First-principles data

The (100) face of TaZrScO6 (P42nm) (9.6 Å thick film) was studied in DFT-LDA (remark: doubtful: it includes the strain energy of another functional's geometry), where its surface energy equals 1.41 J/m². Within PET-OMat-S (machine-learned potential), the (10-10) face of BiMg5 (P-62m) (9.6 Å thick film) is found to have a surface energy of 0.61 J/m². The (101) face of Ru2EuAs2 (I4/mmm) (11.6 Å thick film) was studied in GGA-PBEsol, where its surface energy equals 1.63 J/m². Within r2SCAN meta-GGA, the (001) surface of LaIrAl2 (Cmcm) (7.3 Å film) is found to have a surface energy of 1.41 J/m². Within r2SCAN meta-GGA, the (100) face of NiRhLaSi2 (I-4m2) (8.1 Å thick film) is found to have a surface energy of 1.37 J/m². Within LAK, the (010) face of Be2MgS3 (Cc) (10.9 Å thick film) (remark: doubtful: it includes the strain energy of another functional's geometry) is found to have a surface energy of 0.67 J/m². The (110) face of Pt2YCa (Fm-3m) (7.3 Å thick film) was studied in optB88-vdW (remark: doubtful: it includes the strain energy of another functional's geometry), where its surface energy equals 1.21 J/m². Within GGA-PBEsol, the (010) surface of Pt3Si (C2/m) (3.9 Å film) is found to have a surface energy of 2.01 J/m². The (110) surface of Sc3Ru2Ni (P4/mmm) (4.5 Å film) was studied in vdW-DF3-opt2 (remark: doubtful: it includes the strain energy of another functional's geometry), where its surface energy equals 1.95 J/m². Within r2SCAN meta-GGA, the (001) face of PtSrH4 (Immm) (3.5 Å thick film) is found to have a surface energy of 0.32 J/m². The (10-10) face of anti-NiAs-type RhB (8.7 Å thick film) was studied in PET-OMAD-S (machine-learned potential), where its surface energy equals 2.69 J/m². Within SevenNet-0 (machine-learned potential), the (100) face of Bi2KRbO4 (C2) (16.3 Å thick film) is found to have a surface energy of 0.37 J/m².